Computed values

r2SCAN with HSE06 band edges predicts that interstitial H in Al2AsP (P-4m2) (in the growth that favours it most) has a formation energy in the +1 charge state with the Fermi level at the valence band maximum of 0.90 eV and a formation energy in the -1 charge state with the Fermi level at the valence band maximum of 3.24 eV.